| Formula | Symmetry | System | Method | Spin-up minus spin-down electron count in the atom's Voronoi cell [electrons] |
|---|---|---|---|---|
| 3C-SiC | F-43m | Co on Si's site, 3C polytype, charge 0, spin 1/2, about Cs symmetry, nucleus: Si with 4 C at 1.88 to 1.90 Å, 3.08 Å from the atom with the most spin, mean of 2 alike, the lower in isotropic coupling's size of 2 such | DD-PBE0 on HSE06 geometries | 0.001 |